Simulation summary

formula; symmetry; functional; theoretical bandgap energy [eV]; lab value
As₁₆S₁₇; #1; HSE06; 2.3; -
sulvanite-type copper tantalum telluride; -; HSE06; 1.8; -
Sr4Pd5As3; P-6m2; r²SCAN; 0.0; -
antifluorite Rb2Te; Fm-3m; HSEsol; 2.7; Rb2Te (phase not stated): band gap = 3.3 eV